| Formula | Case | Method | Remark | Result |
|---|---|---|---|---|
| SiCl4 on the Si-terminated PtSi(011) surface (axes b < a < c) with a precoverage of 5.7 Cl per nm² | lateral cell area: 1.58 nm² | optB88-vdW//rev-vdW-DF2 | the same calculation in rev-vdW-DF2 missed its lab check on clean surfaces; the surface itself rearranges | adsorption energy (negative values indicate binding) -0.40 eV; ΔE_ads relative to the clean surface (positive = weaker adsorption) 0.11 eV |
| Ir(acac)3 adsorbed on Ir(111) precovered with 3.7 NH per nm² | 1.61 nm² cell, acac: acetylacetonate | r²SCAN+rVV10//rev-vdW-DF2 | the same calculation in rev-vdW-DF2 missed its lab check on clean surfaces; the layer has a lower arrangement that the search missed; the search may have missed a lower arrangement of the layer | adsorption energy (negative values indicate binding) -2.10 eV; ΔE_ads relative to the clean surface (positive = weaker adsorption) 0.96 eV |
| HNMe2 adsorbed on Ge(110), with one H on each top Ge atom | adsorbed as the whole molecule, 0.74 per square nanometre | rev-vdW-DF2//r²SCAN+rVV10 | not checked against measurements | E_ads (negative for stable adsorption) -0.31 eV |
| MoOCl4 adsorbed on the N(CH3)2-precovered Si-terminated Mo3Si(110) surface (3.0 N(CH3)2/nm²) | lateral cell area: 1.35 nm² | RPBE//rev-vdW-DF2 | the same calculation in rev-vdW-DF2 missed its lab check on clean surfaces | adsorption energy (negative values indicate binding) -0.81 eV; ΔE_ads relative to the clean surface (positive = weaker adsorption) 0.82 eV |
| EtCpH adsorbed on Si-terminated NiSi2(111) precovered with 13.0 Si per nm² | 1.15 nm² cell, EtCpH: 1-ethylcyclopentadiene | RPBE//rev-vdW-DF2 | the same calculation in rev-vdW-DF2 missed its lab check on clean surfaces; the surface itself rearranges | adsorption energy (negative values indicate binding) -0.20 eV; ΔE_ads relative to the clean surface (positive = weaker adsorption) 0.01 eV |
| trimethylchlorosilane (TMCS) adsorbed on clean Ag(111) | adsorbed as the whole molecule, 0.87 per square nanometre | rev-vdW-DF2 | the same calculation in r2SCAN+rVV10 missed its lab check | E_ads (negative for stable adsorption) -0.41 eV |
| MoI4 on the (110) surface of molybdenum precovered with 10.7 NH species per nm² | lateral cell area: 1.12 nm² | RPBE//rev-vdW-DF2 | the same calculation in rev-vdW-DF2 missed its lab check on clean surfaces; the layer rearranges into a higher form than its reference, and a lower one may exist | adsorption energy (negative values indicate binding) -0.22 eV |
| H2O2/monoclinic HfO2(001) adsorption system, bare surface | adsorbed as the whole molecule, 0.95 per square nanometre | RPBE-D3//r²SCAN+rVV10 | the surface is metastable, as it has a lower form; at best metastable, as a reacted form is lower in r2SCAN+rVV10; a bond of the surface opens | E_ads (negative for stable adsorption) -1.25 eV |
| C2H6 on the Al-terminated (10-11) surface of Ni2Al3 | - | rev-vdW-DF2 | this method missed its lab check | adsorption energy (negative values indicate binding) -0.22 eV; E_form using CH4 gas and H2 gas as references 0.49 eV |
| MoCl5/r-SnO2(110) (clean) | adsorbed as the whole molecule, 0.78 per square nanometre | r²SCAN+rVV10 | not checked against measurements; the gap nearly closes, so it's sensitive to the cell and method; depends on the slab's thickness; at best metastable, as a reacted form is lower in r2SCAN+rVV10 | E_ads (negative for stable adsorption) -2.20 eV |
| Ru(Me-amd)2(CO)2 adsorbed on Ru(10-15) precovered with 10.6 B per nm² | 1.69 nm² cell, Me-amd: N,N'-dimethylacetamidinate | r²SCAN+rVV10//rev-vdW-DF2 | the same calculation in rev-vdW-DF2 missed its lab check on clean surfaces; the surface itself rearranges; a bond is so stretched that an adsorbate may be little more than its pieces; the search may have missed a lower arrangement of the layer | adsorption energy (negative values indicate binding) -3.74 eV |
| ZrCl4 adsorbed on bare amorphous Al2O3 | coverage 0.90 per nm², intact | ωB97M-V//r²SCAN+rVV10 | not checked against measurements; one small patch, and a learned potential made the glass; at best metastable, as a reacted form is lower in r2SCAN+rVV10 | E_ads (negative for stable adsorption) -3.16 eV |
| CO2 on the (211) surface of rhodium precovered with 9.4 CO species per nm² | lateral cell area: 1.07 nm² | rev-vdW-DF2 | this method missed its lab check on clean surfaces | adsorption energy (negative values indicate binding) -0.19 eV |
| NH2 adsorbed on AlN(10-10) with one OH on each top Al and one H on each top N | adsorbed as the whole molecule, 1.08 per square nanometre | HSE06-D3//r²SCAN+rVV10 | not checked against measurements; the surface is metastable, as it has a lower form | E_ads (negative for stable adsorption) -0.39 eV |
| EtOH adsorbed on GaN(10-10), with one NH2 on each top Ga and one H on each top N | adsorbed as the whole molecule, 1.01 per square nanometre | HSE06-D3//r²SCAN+rVV10 | not checked against measurements | E_ads (negative for stable adsorption) -0.69 eV |
| O2 on a bare zinc-blende-phase ZnS(110) slab | adsorbed as the whole molecule, 0.82 per square nanometre | RPBE-D3//r²SCAN+rVV10 | the same calculation in r2SCAN+rVV10 missed its lab check | E_ads (negative for stable adsorption) -0.10 eV |
| NO adsorbed on Al-terminated NiAl(100) | - | optB88-vdW//rev-vdW-DF2 | the same calculation in rev-vdW-DF2 missed its lab check | adsorption energy (negative values indicate binding) -4.13 eV; ΔEf (vs. NH3(g), H2O(g), H2(g)) -0.03 eV |
| atomic I adsorbed on Ni-terminated δ-Ni2Si(100) (axes b < a < c) precovered with 5.7 Cl per nm² | 1.05 nm² cell | optB88-vdW//rev-vdW-DF2 | the same calculation in rev-vdW-DF2 missed its lab check on clean surfaces | adsorption energy (negative values indicate binding) -2.66 eV; ΔE_ads relative to the clean surface (positive = weaker adsorption) 0.40 eV |
| Mo/Si-terminated tetragonal MoSi2(110) with adsorbed cyclo[CH(SiCl3)CHCHCHCH] | - | rev-vdW-DF2 | this method missed its lab check; some starts fell apart, so it may be short-lived | adsorption energy (negative values indicate binding) -1.82 eV; reaction energy of formation from gaseous HCl, SiH4, CH4 and H2 1.62 eV |
| CF4/GaAs(110) adsorption system with a bare substrate | adsorbed as the whole molecule, 0.74 per square nanometre | ωB97M-V//r²SCAN+rVV10 | the same calculation in r2SCAN+rVV10 missed its lab check | E_ads (negative for stable adsorption) -0.24 eV |
| Co(CO)4(ads) on (Al,Co)-terminated CoAl(110) with H preadsorbed at 4.4 nm⁻² | lateral cell area: 0.91 nm² | optB88-vdW//rev-vdW-DF2 | the same calculation in rev-vdW-DF2 missed its lab check on clean surfaces; it may split as it lands | adsorption energy (negative values indicate binding) -3.68 eV |
| SiH4* on Si-terminated tetragonal WSi2(112) with Cl* preadsorbed at 8.0 nm⁻² | lateral cell area: 1.24 nm² | optB88-vdW//rev-vdW-DF2 | the same calculation in rev-vdW-DF2 missed its lab check on clean surfaces; the surface itself rearranges; the layer rearranges into a lower form than its reference; may include a further rebuilding of the surface | adsorption energy (negative values indicate binding) -0.32 eV; ΔE_ads relative to the clean surface (positive = weaker adsorption) -0.04 eV |
| SiH3CH3 adsorbed on Si-terminated C54-TiSi2(111) precovered with 3.9 (Cp) per nm² | lateral cell area: 1.82 nm² | r²SCAN+rVV10//rev-vdW-DF2 | the same calculation in rev-vdW-DF2 missed its lab check on clean surfaces; the layer has a lower arrangement that the search missed | adsorption energy (negative values indicate binding) -0.32 eV |
| Al(C2H5)2(acac) on RuAl(110) terminated by both Al and Ru | acac: acetylacetonate | RPBE//rev-vdW-DF2 | the same calculation in rev-vdW-DF2 missed its lab check | adsorption energy (negative values indicate binding) 0.17 eV; ΔE_form (ref. Al(s), CH4(g), H2O(g), H2(g)) 7.89 eV |
| CH4 on the Al/Rh-terminated (110) surface of RhAl at an initial CH3 coverage of 7.9 nm⁻² | lateral cell area: 1.01 nm² | rev-vdW-DF2 | this method missed its lab check on clean surfaces | adsorption energy (negative values indicate binding) -0.12 eV; ΔE_ads relative to the clean surface (positive = weaker adsorption) 0.00 eV |
| SiH3CH3 adsorbed on the Ni/Si-terminated (111) surface of NiSi at an acetylacetonate precoverage of 1.9 nm⁻² | 1.54 nm² cell, acac: acetylacetonate | RPBE//rev-vdW-DF2 | the same calculation in rev-vdW-DF2 missed its lab check on clean surfaces | adsorption energy (negative values indicate binding) 0.31 eV |
| Al(CH3CH(CH2)CH3)2(Me-amd) adsorbed on Al/Cu-terminated θ-CuAl2(101) | Me-amd: N,N'-dimethylacetamidinate | rev-vdW-DF2 | this method missed its lab check | adsorption energy (negative values indicate binding) -1.59 eV; ΔE_form (ref. Al(s), CH4(g), NH3(g), H2(g)) 6.86 eV |
| Ni(iPr-dad)2 adsorbed on Ni(111) | iPr-dad: 1,4-diisopropyl-1,4-diazabutadiene | rev-vdW-DF2 | this method missed its lab check | adsorption energy (negative values indicate binding) -2.99 eV |
| RuCl4 adsorbed on Ru/Si-terminated CsCl-type RuSi(110) precovered with 7.2 CH3 per nm² | lateral cell area: 0.97 nm² | optB88-vdW//rev-vdW-DF2 | the same calculation in rev-vdW-DF2 missed its lab check on clean surfaces; the surface itself rearranges; the layer rearranges into a higher form than its reference, and a lower one may exist | adsorption energy (negative values indicate binding) -1.70 eV; ΔE_ads relative to the clean surface (positive = weaker adsorption) 2.57 eV |
| trisilylamine adsorbed on hydroxylated wurtzite ZnO(0001), with 5.6 bridging OH per nm² | coverage 0.92 per nm², intact | HSE06-D3//r²SCAN+rVV10 | not checked against measurements; the slab has an unscreened polarization field; at best metastable, as a reacted form is lower in r2SCAN+rVV10; a bond of the surface opens | E_ads (negative for stable adsorption) -1.93 eV |
| CH3CHCH2 adsorbed on Si/Ti-terminated Ti5Si3(0001) | - | optB88-vdW//rev-vdW-DF2 | the same calculation in rev-vdW-DF2 missed its lab check; the program warned about an electronic state | adsorption energy (negative values indicate binding) -1.81 eV; E_form using CH4 gas and H2 gas as references 0.99 eV |
| Al(NMe2)3 adsorbed on Si(111), with one H on each top Si atom | adsorbed as the whole molecule, 0.87 per square nanometre | rev-vdW-DF2//r²SCAN+rVV10 | not checked against measurements; counts from the monomer, though the vapour can be largely dimers | E_ads (negative for stable adsorption) -0.62 eV |